First-principles data

* HoOsB4 in No. 55: r2SCAN meta-GGA minimum B–B interatomic distance 1.72 Å, Os–B nearest-neighbor distance 2.25 Å, Ho–B nearest-neighbor distance 2.63 Å
* La3CuGa3 in No. 12: r2SCAN meta-GGA minimum Ga–Ga interatomic distance 2.56 Å, Cu–Ga nearest-neighbor distance 2.60 Å, La–Ga nearest-neighbor distance 3.13 Å